the study of a defect in HSE06 (with r2SCAN+rVV10's lattice and size correction) run on Ga5O6N [P63mc], point defect H_i finished: E_f(H_i⁺, EF = E_VBM) from HSE06 referenced to H2(g) = -2.48 eV
r2SCAN run on Pa2CuAu3 [Pmm2] (remark: the magnetic order is undecided) finished: max. atomic moment = 0.96 μ_B, saturation magnetisation μ_0M_s = 0.24 T, magnitude of the spin polarization at the Fermi level = 42 %